Simulation summary

With PET-MAD-S 1.6 (machine-learned potential), we obtain for monoclinic Cd2Zn2S2SeTe (Pm, No. 6) a formation energy referenced to the Pm phases of Cd4S2SeTe and Zn4S2SeTe of 15.34 meV per atom.